{"formula": "CaCd", "sg": "No. 62", "xc": "DFT-PBEsol", "E_f [eV/atom]": -0.31}
{"formula": "K₂AgAsSeS₃", "sg": "No. 8", "xc": "DFT-PBEsol", "optical transition energy (median) [eV]": 4.676}
{"formula": "Zn₃InAlSe₆", "sg": "No. 146", "case": "biaxial ε∥ = +3%, (0001) plane", "xc": "B3LYP", "computed electronic band gap [eV]": 2.38}
{"formula": "PdAl₂Br₄Cl₂", "sg": "No. 139", "case": "using the PdTl₂Br₄Cl₂ cell parameters", "xc": "MVS", "computed electronic band gap [eV]": 0.00}
{"formula": "GdY₃Lu₄O₁₂", "sg": "No. 6", "xc": "DFT (r2SCAN)", "volume per atom [A^3/atom]": 13.5}
{"formula": "TaTiNbMo₅", "sg": "No. 107", "xc": "optPBE-vdW", "N(E) within ~0.2 eV of EF [states/eV per atom]": 0.678}
{"formula": "C6H14N8NiO2", "sg": "P21/c", "xc": "r2SCAN+rVV10", "electron effective mass m* [m_0]": 1.56}
{"formula": "HfZr2Rh3", "sg": "Immm", "case": "-1.5% biaxial strain in the (001) plane", "xc": "DFT (r2SCAN)", "N(E) within ~0.2 eV of EF [states/eV per atom]": 0.364, "strain-induced change in total energy [meV per atom]": 7.858, "mean in-plane stress σ∥ (positive = tensile) [GPa]": -4.779}
{"formula": "Ta₃VC₂P₂", "sg": "No. 164", "xc": "DFT-PBEsol", "remark": "without LO-TO splitting", "highest optical phonon frequency at Γ [1/cm]": 665}
{"formula": "Ga₂AlN₂P", "sg": "No. 44", "xc": "rMS-RPBEl", "remark": "doubtful: it includes the strain energy of another functional's geometry", "E_f [eV/atom]": -0.35}
{"formula": "NaBaCdSb", "sg": "No. 129", "xc": "hybrid DFT (HSE06)", "remark": "doubtful", "N(E) within ~0.2 eV of EF [states/eV per atom]": 0.338}
{"formula": "Rb₂NaCoH₆", "sg": "No. 164", "case": "shear strain of +3.6% between the [0001] and [11̄00] directions", "xc": "hybrid DFT (HSE06)", "computed electronic band gap [eV]": 4.18}